[PBEsol on HSE06 geometries] rutile germanium oxide (P42/mnm, no. 136), complex of an As-on-Ge substitution and H in an interstitial position (As_Ge–H_i), charge +1, spin 1/2, about C1 symmetry, nucleus: Ge with 6 O at 1.85 to 1.91 Å, 3.41 Å from the atom with the most spin (remark: this charge is never the stable one): nuclear quadrupole coupling constant C_Q of ⁷³Ge = 15.3 MHz, Voronoi atomic spin population ρ = 0.007 electrons